At the HSE06 level, Ag incorporated on the Zr sublattice (AgZr) in monoclinic ZrO2 (charge -2, spin 1/2, about C1 symmetry, nucleus: Zr with 7 O at 1.99 to 2.28 Å, 3.71 Å from the atom with the most spin) (remark: not checked against measurements) shows a ⁹¹Zr nuclear quadrupole coupling constant (NQCC) of -24.4 MHz and an asymmetry parameter η of 0.78. According to HSE06 on r2SCAN geometries, a Zn atom (neighbours O at 1.94, 1.99 and 2.02 Å; H at 1.58 Å; nearest metal In at 2.95 Å; 1.58 Å from the defect) at an O vacancy holding one H (charge 0; as H on metal; the missing O was bonded to 2 In and 2 Zn; nearest metals In at 1.7 Å, In at 2.1 Å, Zn at 2.5 Å, Zn at 2.7 Å and Zn at 2.9 Å) in a-In–Ga–Zn–O with cation ratio In:Ga:Zn = 5:1:6 (remark: not checked against measurements; a learned potential made the glass; it may ionize in a larger cell; the isotropic part lacks core polarization; this form is never the stable one in HSE06) has an isotropic HFCC of ⁶⁷Zn of 65.6 MHz, a smallest-magnitude principal component of the zinc-67 hyperfine interaction of 62.8 MHz, an intermediate-magnitude principal value of the ⁶⁷Zn hyperfine tensor of 63.0 MHz and a principal ⁶⁷Zn HFCC (largest in magnitude) of 71.0 MHz. According to HISS, substitutional carbon (C_O) near the interface in an amorphous SiO2-on-InGaZnO4 stack, both layers amorphous (z = 2.2 Å into amorphous InGaZnO4, with z = 0 at interface 2) (remark: one site in one model; shallow levels aren't counted; includes a wider rearrangement of the stack) has a most stable charge state over the full EF range of the a-InGaZnO4 bandgap of 6 e. At the ωB97M-V/SMD//B3LYP-D4 level, the cleavage of the Si–N bond by aqueous HF2⁻ in the SiF3-NHCH3 cluster model of SiCN (3 extra explicit H2O, [etchant] = 1 M, associative pathway) (remark: this method missed its lab check) shows an electronic energy of TS4 (Si–N bond cleavage) relative to the separated reactants of -125.9 kJ mol⁻¹ and a relative electronic energy of the product complex (separated reactants set to zero) of -190.1 kJ mol⁻¹. According to RPBE, diffusion of the pair of substitutional Mn and a vacancy on Al sites along the (112)[1-10] symmetric tilt grain boundary in θ-CuAl2 (remark: not checked against measurements; the defect's lowest form includes an antisite, and might come apart) has a defect segregation energy with respect to bulk CuAl2 (negative = bound) of -1.23 eV. At the HSE06 level, Sb incorporated on the Ga sublattice (SbGa) in beta-Ga2O3 [C2/m] (charge +1, spin 1/2, on the Ga site with 6 O at a mean 2.00 Å, about Cs symmetry, nucleus: O with 3 Ga at 1.89 to 2.15 Å and 1 Sb at 2.09 Å, 2.09 Å from the atom with the most spin) (remark: this charge is never the stable one) shows a ¹⁷O A_iso of -83.4 MHz, a ¹⁷O dipolar hyperfine coupling T (A∥ = a_iso + 2T) of -13.2 MHz, a local spin population from Voronoi analysis of 0.081 electrons, a l = 0 projected spin population in the atom's PAW sphere of 0.009 electrons and a p-projected spin magnetization within the atom's PAW sphere of 0.063 electrons. At the r²SCAN level, an O atom (bonded to 1 In and 2 Ga; 2.82 Å from the defect) at interstitial H (charge -1; as H on metal; nearest metals Ga at 1.6 Å, Ga at 2.3 Å, Ga at 2.4 Å, Ga at 2.9 Å and In at 3.2 Å) in amorphous oxide of In and Ga in the atomic ratio 1:5 (remark: such values missed their lab check; a learned potential made the glass; usually not the lowest form at this charge) shows a NQCC C_Q for ¹⁷O of 6.01 MHz and an electric field gradient asymmetry parameter of 0.46. At the rev-vdW-DF2 level, the band of the N-H stretch of weakly hydrogen-bonded NH bonded to Hf and Si (one mode per cell) at the reacting site after the step N-H* + Hf(NMe2)4 → N-Hf(NMe2)3* + HNMe2 on β-Si3N4(10-10) (NH2: 4.5 nm⁻², NH: 4.5 nm⁻²) (cell area 1.3 nm²) (remark: such values missed their lab check in r2SCAN+rVV10; the product may have lower forms) shows a ν̃_harm of 3401 1/cm. According to r2SCAN ΔSCF on r2SCAN+rVV10 geometries, a P atom (bonded to 2 Si and 2 Ti of the surface) of reacted PCl3 (split into P (on Si and Ti) and 3 × Cl (on Ti)) on TiSi2(001) (Strukturbericht C54, clean surface) (coverage 0.64 × 10¹⁴ cm⁻²) (remark: not checked against measurements; the thin slab distorts; the surface is metastable, as it has a lower form; other products may be lower) has an EB(P 2p3/2) + Φ(adsorbate-free surface) − EB(P 2p3/2 of P bonded to 3 Cl in gas-phase PCl3) of -7.68 eV, an initial-state P 2p3/2 binding energy shift (vs. P bound to 3 Cl in gaseous PCl3, work function of the adsorbate-free surface added) of -4.19 eV and a final-state (FS) term of the P 2p3/2 CLS (ref. P bound to 3 Cl in PCl3 gas, adsorbate-free surface WF added) of -3.49 eV. According to HSE06 on r2SCAN geometries, R3m InGaZnO4 with 11.1% of the Ga atoms replaced by B (1.4×10²¹ cm⁻³) (Ga/Zn layer-ordered crystal, periodic neutral dopants on Cs sites, pristine r2SCAN cell, no SOC) (remark: not checked against measurements; another form is close in energy, and other methods may prefer it) has a dopant-induced CB edge shift (host-core reference) of -0.034 eV, an unfolded spectral weight of the conduction band minimum of 93 % and a fraction of the conduction band edge state on boron of 1.0 %. According to r2SCAN+rVV10, an F atom (bonded to B, and to Mg of the surface; one of 2 alike) of intact adsorbed BF3 on bare MgO(100) surface (coverage 0.71 × 10¹⁴ cm⁻²) has a bonded F–B distance of 1.43 Å, a length of the F-Mg bond to the substrate of 2.06 Å and a height relative to the topmost heavy atom of the surface before adsorption of 2.0 Å. At the HISS level, interstitial F atom in the vicinity of the a-HfO2/a-InGa3Zn2O8 interface (z = 5.4 Å into a-InGa3Zn2O8 (z = 0 at interface 1), nearest bonded atoms 1 Ga at q = +1 and 2 Zn at q = -1, εF = ε_VBM of a-InGa3Zn2O8, μ set by molecular F2) (remark: one site in one model; includes a wider rearrangement of the stack; the defect moves or rebonds away from this site; not checked against measurements) shows a ΔHf (q = +1) of -3.85 eV. At the r2SCAN+rVV10 level, the reaction Na-O + H2 → Na-H + H-O of one molecule with one Na-O bond in a-Na2Si2O5 (at one typical 2.24 Å bond of the attacked NaO5 unit, leaving-group O attached to 1 Si and 3 Na, its other bonds at 86°, 116° and 120° to this one) (remark: a learned potential made the glass; other bonds change too; rough, as the saddle's unstable mode wasn't resolved; the attacked bond doesn't fully break; includes a lasting rearrangement of the glass) shows a ZPE(TS) − ZPE(free gas) − ZPE(empty glass) of 0.09 eV. According to LAK on r2SCAN geometries, an O atom (bonded to 2 In and 1 Zn; 1.77 Å from the defect) at interstitial H (charge +1; as a hydroxyl; nearest metals Zn at 2.3 Å, In at 2.4 Å, In at 2.4 Å, In at 2.6 Å and In at 3.7 Å) in amorphous In-Zn oxide (In:Zn = 5:1) (remark: such values missed their lab check; a learned potential made the glass) has a NQCC C_Q for ¹⁷O of 3.77 MHz. At the HISS level, the oxygen vacancy (V_O) close to the interface of indium-terminated InP(001) with Al2O3 (0.1 Å into the amorphous Al2O3 from interface 1, the upper cation-terminated (001) face of InP against Al2O3, at a site bonded to 1 Al + 2 In, Fermi level at the VBM of InP, against O2 molecules) (remark: one site in one model; includes a wider rearrangement of the stack; not converged with the cell's size; not checked against measurements) shows a ΔHf (q = +1) of 4.26 eV. According to RPBE//rev-vdW-DF2, the reaction Ta((CH3)3CN)(N(CH3)2)(NH)* + H* → Ta((CH3)3CN)(NH)* + HN(CH3)2* on N-terminated ε-TaN(10-11) (remark: the saddle is only one stage's, and another may be higher; DFT didn't follow the whole path) has an Ea relative to separately adsorbed reactants of 2.43 eV. At the r2SCAN-D4/SMD//B3LYP-D4 level, the splitting of the germanium–hydrogen bond of Ge(SiH3)3–H (a cluster mimicking SiGe) by the NH2O⁻ anion in water (3 extra explicit H2O, [etchant] = 1 M, associative pathway) (remark: this method missed its lab check; ωB97M-V's barriers for Ge and SiGe are far above those from measured etch rates) shows an effective activation Gibbs energy at 25 °C (maximum rise above the lowest preceding minimum, reactants included) of 115.8 kJ mol⁻¹ and a lg(k/s⁻¹) per bond from Eyring theory at 25 °C and c(etchant) = 1 mol/L of -7.5. At the PBEsol on HSE06 geometries level, the H-Y pair (H_i–Y_Hf) in monoclinic HfO2 [P21/c] (charge -1, spin 1/2, about C1 symmetry, nucleus: Hf with 7 O at 2.07 to 2.25 Å, 3.19 Å from the atom with the most spin) (remark: this charge is never the stable one) shows a local spin population from Voronoi analysis of 0.142 electrons. At the LAK on r2SCAN+rVV10 geometries level, HfS2 (P-3m1) with As replacing 2.08% of the S atoms, i.e. 6.2×10²⁰ As atoms per cm³ (ordered uncharged dopants in a bulk layered crystal, r2SCAN+rVV10-optimized lattice of the undoped material, spin-orbit effects ignored) (remark: not checked against measurements; the valence band edge is ill-defined) shows a calculated lowest min.-spin in-gap IB mean energy, E − E_VBM of 0.08 eV, a calculated E_min(IB, minority spin) − E_VBM for the lowest in-gap impurity band of 0.00 eV, a calculated top of the lowest minority-spin impurity-derived gap band above Ev of 0.25 eV, an electron occupation of the lowest spin-down (minority) impurity band in the gap of 100 %, a localisation on the As atom of the lowest minority-spin in-gap impurity band of 28 % and a fraction of the lowest minority-spin in-gap impurity band localized on the neighbors of As of 17 %. At the harmonic transition-state theory on r2SCAN+rVV10//rev-vdW-DF2 level, the breakup of surface-bound Mo(CH2CHCH2)4 into adsorbed Mo(CH2CHCH2)3 and CH2CHCH2 fragments on the (110) face of molybdenum already carrying 9.1 NH per square nanometer (surface cell area 1.75 nm²) (remark: the same calculation in rev-vdW-DF2 missed its lab check on clean surfaces' barriers; the layer rearranges into a higher form than its reference, and a lower one may exist; the layer has a lower arrangement that the search missed; may be too fast, as any rise to the separated fragments isn't counted) shows a log10 of the rate constant of the forward reaction in s⁻¹ at 200 °C of 7.6, a log10 of the rate constant of the forward reaction in s⁻¹ at 300 °C of 8.7 and a log10 of the rate constant of the forward reaction in s⁻¹ at 400 °C of 9.4. At the r2SCAN+rVV10//rev-vdW-DF2 level, the surface reaction C5H5* → cyclo[CCHCHCHCH]* + H* over Pt(111) (remark: the same calculation in rev-vdW-DF2 missed its lab check) shows a barrier height from the adsorbed reactant to the transition state of 1.30 eV. According to r²SCAN, the RuAl(110)/O-terminated α-quartz SiO2(0001) coincidence interface with S substituted on Al sites (solute at the most open of the Al sites, 1.26 nm² of interface per solute, matching 10:6 surface unit cells, rotated 0°, SiO2 at 1.1% and -1% strain) (remark: not checked against measurements; an idealized interface, with no sites tried inside the SiO2; the partner has distorted; may not be fully relaxed; the host has moments that may be an artifact; the interface was relaxed in a higher electronic state) has a solute binding energy relative to a substitutional site in bulk RuAl, negative if bound of -0.67 eV. At the r²SCAN level, an In atom (bonded to 5 O; 3.37 Å from the defect) at an O vacancy (charge +2; the missing O was bonded to 2 In and 1 Ga; nearest metals Ga at 1.7 Å, In at 2.1 Å, In at 2.3 Å, In at 3.2 Å and Ga at 3.3 Å) in a-In–Ga–Zn–O with cation ratio In:Ga:Zn = 3:1:1 (remark: not checked against measurements; a learned potential made the glass; without the cell's charged background, about 0.2 eV higher per unit of positive charge; with the core hole its sign may differ) shows an In 1s BE shift (initial state only) vs. mean In BE of the defect-free film of -0.13 eV and an initial-state contribution to the In 1s binding energy shift, referenced to the same atom with no defect present of -0.10 eV. According to HSE06, a Si atom (bonded to 2 Si at 2.32 to 2.34 Å and 1 Ge at 2.36 Å; 2.9 Å from the defect's centre; 4.7 Å into the Si0.75Ge0.25 from the Si0.75Ge0.25/SiO2 interface at the channel's upper face) at a Si vacancy with added 3 H (charge +1; 2.9 Å into the Si0.75Ge0.25 from the Si0.75Ge0.25/SiO2 interface at the channel's upper face) in a stack of HfO2/SiO2 on Si0.75Ge0.25(001) strained to Si (remark: one small model of the interface; the alloy is an ordered stand-in) has an IAO partial charge on Si in the ground state of 0.18 e.